r2SCAN+rVV10 gives Pnma GdScO3(100) on F-43m DyNiSb(110) a work of separation of 1.29 J/m², a shortest distance across of 1.94 Å and an interface dipole of -1.00 eV.
r2SCAN+rVV10 gives I41/a CaWO4(001) on P4/mbm RbAlF4(001) a work of separation of 0.177 J/m², a shortest distance across of 3.17 Å and an interface dipole of 0.239 eV.
r2SCAN+rVV10 predicts that hexagonal AlN (0001)A/rhombohedral Ca2Pt3O8 (0001) has a work of separation of 2.56 J/m², a shortest distance across of 1.87 Å and an interface dipole of 2.15 eV.
r2SCAN+rVV10 gives orthorhombic CuSe2 (101)/trigonal Mg3Sb2 (10-11) (remark: this method failed a lab check: work of separation) a work of separation of 0.679 J/m².
r2SCAN+rVV10 gives P-62m Pt2Ge(11-21) on Fm-3m Au(111) a work of separation of 2.39 J/m², a shortest distance across of 2.57 Å and a contact potential of -0.112 eV.
r2SCAN+rVV10 gives hexagonal MoN (11-20)/hexagonal MoS2 (0001) (remark: this method failed a lab check: work of separation) a work of separation of 1.35 J/m².
r2SCAN+rVV10 predicts that tetragonal Ga2AsP (100) [zincblende (110)]/rhombohedral KErS2 (10-14) has a work of separation of 0.675 J/m², a shortest distance across of 2.43 Å and an interface dipole of 1.34 eV.
r2SCAN+rVV10 gives cubic MgAg (100)/orthorhombic Bi2TeO6 (010) (remark: this method failed a lab check: work of separation) a work of separation of 3.92 J/m².
r2SCAN+rVV10 gives D03 Fe3Si (110)/cubic SiGe (110) (remark: this method failed a lab check: work of separation) a work of separation of 3.12 J/m².
r2SCAN+rVV10 predicts that the Ta-ended ε-TaN-structured TaN (0001)–Ag (001) interface has a work of separation of 3.51 J/m², a work of adhesion (at most twice the metal's surface energy) of 2.59 J/m², a contact angle of 0 degrees and a spacing of 2.18 Å.
r2SCAN+rVV10 gives monoclinic MgGeO3 (11-1)/wurtz-stannite Cu2MgSiSe4 (010) a work of separation of 0.571 J/m², a shortest distance across of 2.18 Å and an interface dipole of -0.374 eV.
r2SCAN+rVV10 predicts that matlockite-type BaHCl (001)/cubic InP (110) has a work of separation of 0.221 J/m², a shortest distance across of 2.84 Å and an interface dipole of -0.273 eV.
r2SCAN+rVV10 gives MgCu2-type ScNi2 (100)/orthorhombic InBr (010) (remark: this method failed a lab check: work of separation) a work of separation of 1.76 J/m².
r2SCAN+rVV10 gives Fm-3m Pt(100) on Fm-3m Ni(100), fit 4 a work of separation of 4.86 J/m², a shortest distance across of 2.47 Å and a contact potential of 0.792 eV.
r2SCAN+rVV10 gives Pca21 HfO2(100) on R-3m GeSb2Te4(0001) a work of separation of 0.341 J/m², a shortest distance across of 3.04 Å and an interface dipole of 0.713 eV.
r2SCAN+rVV10 predicts that tetragonal YSi2 (101)/orthorhombic Ca2Sn (001) (remark: this method failed a lab check: work of separation) has a work of separation of 1.26 J/m².